Simulation summary

According to DFT (r2SCAN), CaAlSn (Pnma) has a volume of 25.0 Å³/atom.
At the r²SCAN+rVV10 level, Tl2GdP2S7 (C2/m) shows a volume of 24.8 Å³/atom.
According to DFT (r2SCAN), CrMgS4Y (Imma) has a volume of 21.7 Å³/atom.
According to r²SCAN+rVV10, GaRbTe3Yb (Cmcm) has a volume of 34.9 Å³/atom.
At the r²SCAN+U level, O8P2SnW (C2/m) shows a volume of 13.4 Å³/atom.
According to DFT (r2SCAN), RbLuF4 (Cmcm) has a volume of 19.6 Å³/atom.
According to DFT (r2SCAN), Sc3Te2Se (C2/m) has a volume of 23.8 Å³/atom.
At the DFT (r2SCAN) level, NbCuZn (I4mm) shows a volume of 14.4 Å³/atom.